Calculated properties

PBE+D3(BJ) run on trigonal MoSTe (space group P3m1), 2D slab, 1-layer slab finished: enthalpy of formation = -0.47 eV per atom
DFT (PBEsol) run on cubic Ge₅SiN₈ (space group F4̄3m), neutral nitrogen vacancy (V_N) (next to 3 Ge and 1 Si), 28-atom cell, μ_i = μ_i(pure element) finished: defect formation energy = 3.39 eV
DFT-LDA run on W3MoS4Se4 (space group Pm), neutral Se-on-W antisite (site 1 of 3), 24-atom cell, from the pure elements (remark: doubtful: it includes the strain energy of another functional's geometry) finished: defect formation energy = 5.69 eV
DFT (PBE) run on Ni2Ga3 (space group P-3m1), (0001) surface, 9.8 Å film finished: density of states within about 0.2 eV of the Fermi energy = 0.387 states/eV per atom
SevenNet-l3i5+D3(BJ) (machine-learned potential) run on monoclinic ZrHf₂S₆ (space group C2/m) finished: Hill shear modulus = 27.91 GPa, aggregate Young's modulus Y (VRH) = 69.27 GPa
DFT-LDA run on FePdSi4 (space group R-3m), Ni substituting for Pd, 1 in 4 finished: density of states within about 0.4 eV of the Fermi energy = 0.456 states/eV per atom
DFT-LDA run on trigonal Ta₂HfC₃ (space group P3̄m1), neutral carbon vacancy (V_C) (next to 6 Ta), 24-atom cell, μ_i = μ_i(pure element) (remark: doubtful: it includes the strain energy of another functional's geometry) finished: defect formation energy = 1.03 eV
DFT (PBE) run on In4AlP5 (space group I-4), (100) surface, 9.3 Å film finished: conduction band minimum below the vacuum level = 3.33 eV
DFT (PBE) run on trigonal Zn₃SSeTe (space group P3m1), neutral zinc vacancy (V_Zn) (next to 3 S and 1 Se), 24-atom cell, μ_i = μ_i(pure element) (remark: doubtful) finished: defect formation energy = 2.58 eV
revPBE run on Si3Ge3N8 (space group R-3m) finished: conduction-band effective mass = 0.33 m₀
DFT (PBE) run on hexagonal MoZrN₂ (space group P6̄m2), (112̄0)-oriented surface, film thickness 7.5 Å finished: density of states within about 0.2 eV of the Fermi energy = 0.729 states/eV per atom
r²SCAN+D3(BJ) run on orthorhombic Al₂GaSb₂As (space group Imm2), (100)-oriented surface, film thickness 4.3 Å finished: conduction band minimum below the vacuum level = 3.64 eV